- HfO<sub>2</sub>:Zr (2 nm, uncomplexed Zr) on SiO<sub>2</sub> (1.6 nm): PBEsol equivalent oxide thickness (EOT) 2.05 nm